First-principles data

crystal & space group & method & result \\
\hline
Ni5Pd3 & I4/mmm & MEAM (force field) & elastic constant C44 100.0 GPa \\
Zn2STe & P3m1 & Stillinger-Weber (force field) & elastic constant C44 28.08 GPa; Poisson's ratio (Hill average) 0.330; longitudinal speed of sound in a polycrystal 5.380 km/s; transverse speed of sound in a polycrystal 2.710 km/s; elastic Debye temperature 312.4 K \\